Calculated properties

Compound, Space group, System, Functional, Remark, Result
Ge1 Mn4 Si3, #146, -, AM05, -, D(E) averaged from about 0.4 eV below to about 0.4 eV above E_F 0.839 states/eV per atom; max. atomic spin moment m_s 1.009 μB
Al1 Co1 Ni1 Ti1, #99, -, DFT-r2SCAN, -, D(E) averaged from about 0.4 eV below to about 0.4 eV above E_F 0.481 states/eV per atom; electron spin polarization in an energy window around E_F 28.81 %; max. atomic spin moment m_s 1.256 μB
C1 Ge2 Si2, #160, -, PBE+D3, -, D(E) averaged from about 0.4 eV below to about 0.4 eV above E_F 0.150 states/eV per atom
Ti3Co3GeSi2, P-62m, -, DFT-PBE, -, D(E) averaged from about 0.4 eV below to about 0.4 eV above E_F 0.684 states/eV per atom
C3 Hf4 N1, #221, "O atom occupying a C lattice site (OC), 1 in 12", DFT (LDA), -, D(E) averaged from about 0.4 eV below to about 0.4 eV above E_F 0.180 states/eV per atom
WRh3, P63/mmc, under +1% of biaxial strain in the (0001) plane, AM05, -, D(E) averaged from about 0.4 eV below to about 0.4 eV above E_F 0.731 states/eV per atom
Re1 Te2, #205, "Bi atom occupying a Te lattice site (BiTe), 12.5% Bi", DFT-PBE, -, D(E) averaged from about 0.4 eV below to about 0.4 eV above E_F 0.899 states/eV per atom
simple cubic Ge, Pm-3m, "neutral B interstitial, 32-atom cell", DFT-PBE, -, D(E) averaged from about 0.4 eV below to about 0.4 eV above E_F 0.461 states/eV per atom
Ag2 Na1, #227, "neutral interstitial H atom (H_i), 24-atom cell", DFT-r2SCAN, -, D(E) averaged from about 0.4 eV below to about 0.4 eV above E_F 0.261 states/eV per atom
Cr3Si-type Nb3Pt, -, "Au atom occupying a Pt lattice site (AuPt), 1 in 8", DFT-PBEsol, -, D(E) averaged from about 0.4 eV below to about 0.4 eV above E_F 1.055 states/eV per atom
ScVSe2Te2, P-6m2, "P substituting for Se, 1 in 8", PBE+D3(BJ), -, D(E) averaged from about 0.4 eV below to about 0.4 eV above E_F 0.619 states/eV per atom; electron spin polarization in an energy window around E_F -2.50 %; M_tot per cell 2.5 μB; max. atomic spin moment m_s 0.739 μB
TaNbC2, P-6m2, -, r2SCAN+rVV10, -, D(E) averaged from about 0.4 eV below to about 0.4 eV above E_F 0.392 states/eV per atom
S2 Se3 Te3 Ti4, #156, -, PBE+D3(BJ), -, D(E) averaged from about 0.4 eV below to about 0.4 eV above E_F 0.643 states/eV per atom
C1 Mo1 Ti1, #156, "neutral Ti self-interstitial (Ti_i), 27-atom cell", DFT-PBE, -, D(E) averaged from about 0.4 eV below to about 0.4 eV above E_F 0.513 states/eV per atom
Nb1 Se6 Ta1 W1, #8, -, DFT (LDA), "doubtful: the average over energy may be far from the value at the Fermi level itself, and can even change the other way", D(E) averaged from about 0.4 eV below to about 0.4 eV above E_F 0.412 states/eV per atom
Pt5CdAs, P4/mmm, "P substituting for As, 1 in 4", WC, doubtful, D(E) averaged from about 0.4 eV below to about 0.4 eV above E_F 0.430 states/eV per atom
TiTaVN3, C2, -, DFT-PBEsol, -, D(E) averaged from about 0.4 eV below to about 0.4 eV above E_F 0.570 states/eV per atom
Nb1 S4 W1, #160, "Sb atom occupying a Nb lattice site (SbNb), 1 in 4", vdW-DF-cx, -, D(E) averaged from about 0.4 eV below to about 0.4 eV above E_F 0.244 states/eV per atom
pyrite-type PdAs2, -, "Cu atom occupying a Pd lattice site (CuPd), 1 in 8", DFT-r2SCAN, -, D(E) averaged from about 0.4 eV below to about 0.4 eV above E_F 0.267 states/eV per atom
C1 N1 Ti4, #22, -, DFT-PBE, -, D(E) averaged from about 0.4 eV below to about 0.4 eV above E_F 0.586 states/eV per atom
Hf1 N2 Zr1, #164, "neutral N vacancy (VN) (next to 3 Hf and 3 Zr), 32-atom cell", vdW-DF-C09, -, D(E) averaged from about 0.4 eV below to about 0.4 eV above E_F 0.307 states/eV per atom
Li1 Pd7, #225, "neutral Li vacancy (VLi), 32-atom cell", DFT-PBEsol, doubtful, D(E) averaged from about 0.4 eV below to about 0.4 eV above E_F 1.204 states/eV per atom
Zr4InGa, P-6m2, -, DFT-PBEsol, -, D(E) averaged from about 0.4 eV below to about 0.4 eV above E_F 0.954 states/eV per atom
C1 Hf1 N2 Nb2, #12, -, DFT-PBEsol, -, D(E) averaged from about 0.4 eV below to about 0.4 eV above E_F 0.397 states/eV per atom